When VCrRh10 [Imm2] is calculated with SevenNet-0 (machine-learned potential), the bulk modulus B0 is 243 GPa. When NbIr2Co [Cmcm] is calculated with PET-OMat-S (machine-learned potential), the bulk modulus B0 is 268 GPa. When ZnHgS2 [P21/m] is calculated with r2SCAN+rVV10, the ⟨dNN⟩ (Zn site, 3-fold coordination) is 2.309 Å. We ran DFT (PBEsol) on V2Fe [P-3m1] and found that its DOS within ~0.2 eV of EF is 1.032 states/eV per atom and its average band velocity magnitude at EF is 2.980 10⁵ m/s. When ordered Zr0.8Ti0.2Mg [P4/mmm] (-1% biaxial strain in the (001) plane) is calculated with HSE12, the DOS within ~0.2 eV of EF is 0.323 states/eV per atom. When Ti3Br2Cl4 [P3m1] is calculated with SevenNet-0+D3(BJ) (machine-learned potential), the cell volume per atom is 21.0 Å³/atom. We ran MACE-MPA-0 (machine-learned potential) on Zr2AlB [R-3m] and found that its cell volume per atom is 18.0 Å³/atom. When RhSnTe [P21/c] (-1.5% biaxial strain in the (010) plane) is calculated with DFT (PBEsol), the cell volume per atom is 21.6 Å³/atom. When Gd3Pt2AuIn3 [P-62m] is calculated with hybrid DFT (HSE06), the DOS within ~0.2 eV of EF is 0.421 states/eV per atom, the spin polarisation near the Fermi level is -19.57 % and the largest local spin magnetic moment μ_spin is 7.121 μB. We ran DFT (r2SCAN) on HfSiC2 [R3m] and found that its theoretical direct gap Eg,dir is 1.224 eV. When La3Ta2N5O2 [I4/mmm] is calculated with DFT (PBEsol), the electron effective mass is 0.13 m₀. When COS (carbonyl sulfide) [R3m] (at 1.5 GPa) is calculated with HSE06+D3, the min. optical phonon freq. at Γ (imag. as negative) is 119.9 cm^-1. When ordered Zr0.75Ti0.25Sb0.5As0.5 [P-6m2] is calculated with hybrid DFT (HSE06), the theoretical electronic band gap is 0.00 eV. We ran r2SCAN+SOC on La2Cu2O5 [Pbam] (+0.8% biaxial strain in the (100) plane) and found that its DOS within ~0.4 eV of EF is 0.237 states/eV per atom. When Ga7P3As3Sb [Imm2] is calculated with DFT (r2SCAN), the theoretical electronic band gap is 0.97 eV. When Ir6SnGe [P42/mcm] is calculated with MS1 (remark: doubtful: it includes the strain energy of another functional's geometry), the ΔHf is 0.05 eV atom⁻¹. We ran DFT (r2SCAN) on Fe9Co2Pd [P4/mmm] and found that its ΔHf is -0.09 eV atom⁻¹. We ran LDA+SOC on Zr6GaP2 [P-62m] (-1.5% biaxial strain in the (0001) plane) and found that its DOS within ~0.2 eV of EF is 0.476 states/eV per atom, its ΔE vs. the undeformed cell is 7.065 meV atom⁻¹ and its avg. in-plane stress (+ = tension) is -4.105 GPa. When TiSiC2 [P63mc] (+1.5% uniaxial strain along [11-20], other dimensions held) is calculated with HSE03, the theoretical direct gap Eg,dir is 1.843 eV. When SrCdSSe [R3m] is calculated with MACE-MPA-0 (machine-learned potential) (remark: without LO-TO splitting), the maximum zone-center phonon frequency (no LO-TO splitting) is 206 cm^-1. We ran r2SCAN+rVV10 on gamma-molybdenum monocarbide and found that its cell volume per atom is 10.3 Å³/atom. When Cs2NaFeBr6 [Fm-3m] is calculated with DFT (r2SCAN) (remark: not the ground state; doubtful), the electron effective mass is 2.99 m₀. We ran DFT (PBEsol) on Sc4CSeS2 [Imma] (Imma order with 62% unlike pairs) and found that its bulk modulus B0 is 111 GPa. We ran MACE-MPA-0 (machine-learned potential) on Ti2MoNi [P4/mmm] (on the lattice of Ti2MoPd) and found that its bulk modulus B0 is 112 GPa. When Na3Ba3Sb2Bi [P-62m] (+3.6% shear strain between [11-20] and [0001]) is calculated with DFT (r2SCAN), the electron effective mass is 0.24 m₀. We ran hybrid DFT (HSE06) on YCuW2O8 [P-1] and found that its unit cell dimension a is 5.032 Å, its b lattice parameter is 6.056 Å, its cell length c is 6.031 Å, its mass density is 6.888 g/cm³, its average distance from each atom to its closest neighbor is 1.866 Å and its min. O–1NN distance is 1.770 Å. We ran DFT (r2SCAN) on Ca3Au2Cd2Sb4 [P-3m1] and found that its ΔHf is -0.77 eV atom⁻¹. When C4H4S2 [P21] is calculated with DFT (LDA), the cell volume per atom is 12.1 Å³/atom. When Co2Ni2Cu3 [Imm2] is calculated with MACE-MPA-0 (machine-learned potential), the Hill-averaged shear modulus GH is 75.43 GPa, the E_VRH is 196.7 GPa, the Poisson's ratio νH in the Hill approximation is 0.304, the polycrystalline longitudinal sound velocity is 5.489 km/s, the vt (polycrystal) is 2.913 km/s and the Debye temperature ΘD from the average sound velocity is 431.1 K. We ran evGW0@r2SCAN on ScBiO4 [Cmmm] (+0.5% biaxial strain in the (010) plane) and found that its theoretical direct gap Eg,dir is 1.971 eV and its median optical transition energy E_med is 8.257 eV. When Co9AgSn2 [P-3m1] is calculated with hybrid DFT (HSE06), the DOS within ~0.4 eV of EF is 0.366 states/eV per atom, the spin polarisation near the Fermi level is -34.86 % and the largest local spin magnetic moment μ_spin is 2.143 μB. When C8H18As2O4 [C2/m] (at 2 GPa) is calculated with PET-MAD-S 1.6+D3(BJ) (machine-learned potential), the cell volume per atom is 9.2 Å³/atom.